Calculated properties

the reaction CH3CNC* → CH2CNC* + H* on Ru(0001) by harmonic transition-state theory on rev-vdW-DF2 (remark: this method missed its lab check on barriers) => log10 of the forward rate constant in s⁻¹ at 200 °C 9.9, log10 of the forward rate constant in s⁻¹ at 300 °C 10.4, log10 of the forward rate constant in s⁻¹ at 400 °C 10.7, base-10 logarithm of the per-site reverse rate constant in s⁻¹ at 300 °C and unit coverages 7.8
N vacancy near the Si3N4/polar-Al0.25Ga0.75N interfaces, 3.7 Å into amorphous Si3N4 from interface 2 (N face, (000-1), of Al0.25Ga0.75N), site bonded to 3 Si by DFT-HSE06 (remark: one site in one model; the carrier is trapped on other atoms nearby) => M_tot (spin) for charge state 0 1 μ_B, closest Si–Si distance across the vacancy at charge 0 2.25 Å, max. Hirshfeld spin per atom (N, q = 0) 0.65 μ_B
C2H5OH adsorbed on bare Ir(111), molecular adsorbate, areal density 0.98 nm⁻² by r²SCAN+rVV10 (remark: this method missed its lab check) => adsorption energy, defined as E(adsorbate/surface) − E(surface) − E(free adsorbate) -0.94 eV
Mo(110), with half a layer of O in threefold hollows (2×1), band of the antisymmetric Mo-O stretch of O bonded to three Mo (the lower in wavenumber of 2 such; 8 modes per cell), 1.1 nm² cell by r²SCAN+rVV10 (remark: such values missed their lab check in r2SCAN+rVV10) => harmonic vibrational frequency (intensity-weighted average) 384 cm⁻¹
Si0.5Ge0.5(100), with OH on each dimer's Si and H on its Ge, on alternate sides of the row, reaction aniline → NHPh* + H* (by N-H scission, opening one of the surface's Si-Ge bonds), slab cell with a surface area of 1.22 nm² by HSE06-D3(BJ)//r²SCAN+rVV10 (remark: not checked against measurements; one random arrangement of the alloy) => energy change from isolated reactants to adsorbed products, surface annealed -0.87 eV
tungsten at the coincidence-lattice interface of iridium (111) with the titanium-terminated (111) face of TiN, one impurity atom per 1.02 nm², near-coincidence match of 16:13 surface cells, in-plane rotation 13.9°, misfit accommodated by straining TiN 0.8% and 0.8% by DFT-r2SCAN (remark: not checked against measurements; an idealized interface, with no sites tried inside the TiN; the conductor would break within itself first) => free-surface segregation energy of a solute from a substitutional site in bulk Ir to the Ir fracture surface (negative if bound) -0.27 eV
PH3 on unpassivated hexagonal La2O3(0001), molecular adsorbate, areal density 0.83 nm⁻² by HSE06-D3//r²SCAN+rVV10 (remark: not checked against measurements) => adsorption energy, defined as E(adsorbate/surface) − E(surface) − E(free adsorbate) -0.52 eV
aqueous cleavage of the Si-O bond of Si(OSi(OH)3)(OH)2-OSi(OH)3 (a cluster model of SiO2) by HF2⁻, microsolvated by 3 extra waters, 1 mol/L etchant, associative route by ωB97M-V/SMD//B3LYP-D4 (remark: this method missed its lab check) => electronic energy of the post-reactive complex measured from the reactants at infinite separation -90.9 kJ mol⁻¹
AlAu (P2_1/m), Au_Al–V_Al defect complex, beta = 92° by DFT-PBEsol (remark: the same calculation in r2SCAN missed its lab check on diffusion in compounds; a lower path may exist) => migration energy across (001) 1.08 eV, activation energy of diffusion, formation plus migration, across (001), stoichiometric crystal at 300 °C 2.88 eV, migration barrier measured from the lowest metastable state along the path across (001) 0.92 eV
beta-trisilicon tetranitride, P-for-Si substitution next to the H interstitial (P_Si–H_i), charge +1, spin 1/2, about C1 symmetry, nucleus: N with 3 Si at 1.73 to 1.75 Å, 2.75 Å from the atom with the most spin by r²SCAN on HSE06 geometries (remark: this charge is never the stable one; in a test radical the isotropic part was over 25% off the all-electron value) => ¹⁴N isotropic hyperfine coupling constant 1.08 MHz, dipolar hyperfine coupling T of ¹⁴N (A∥ = A_iso + 2T) 0.92 MHz
gas-phase dissociation nBuOH⁺ (rearranged) → CH3CH2CH2CH2O⁺ (rearranged) + H, parent molecule: 1-butanol by ωB97M-V//ωB97X-D3(BJ) (remark: not checked against measurements) => dissociation energy at 0 K 0.95 eV
monoclinic zirconium(IV) oxide (P2_1/c), N-for-O substitution next to a Ta-for-Zr substitution (N_O–Ta_Zr), charge 0, at a 4-fold site of O, C1 symmetry, atom: the defect's N, with 1 Ta, 3 Zr and 3 O as neighbours by PBEsol at r²SCAN's lattice => Einstein frequency along the stiffest axis (all other atoms fixed) 672 cm⁻¹
monoclinic HfO2 (P21/c), N on O's site next to interstitial H, charge +2, at a 3-fold site of O, C1 symmetry by RPBE at r²SCAN's lattice => bond length r(H–N) in the defect centre 1.025 Å, H···O distance from the defect H atom to the nearest acceptor it points toward 2.133 Å
amorphous Y2O3, reaction Y-O + HF → Y-F + H-O of one molecule with one Y-O bond, at one 2.32 Å bond picked for a low transition state, with the attacked Y bonded to 6 O, and the leaving O to 3 Y at angles of 96° and 131° to the bond by PBE0-D3(BJ) on r²SCAN+rVV10 geometries (remark: a learned potential made the glass; the molecule falls apart with no barrier) => calculated E_g (supercell, Γ, product state) 6.06 eV
the gas-phase dissociation SnCl(OH)⁻ → SnCl⁻ + OH by ωB97M-V//ωB97X-D3(BJ) (remark: not checked against measurements) => dissociation energy at 0 K 3.73 eV
low-density amorphous InGaZnO4 (5.24 g/cm³), O atom (neighbours Ga at 1.85 Å (which has 4 O), Zn at 1.93 Å (4 O), In at 2.17 Å (6 O); 3.27 Å from the defect) at an O vacancy (charge 0; the missing O was bonded to 1 Ga and 2 Zn; nearest metals Ga at 1.6 Å, Zn at 1.7 Å, Zn at 2.1 Å, Zn at 2.9 Å and Ga at 3.0 Å) by HSE06 ΔSCF on r²SCAN geometries (remark: not checked against measurements; a learned potential made the glass; includes a lasting rearrangement of the glass) => O 1s core-level shift (CLS) from the mean O binding energy in the pristine film -0.07 eV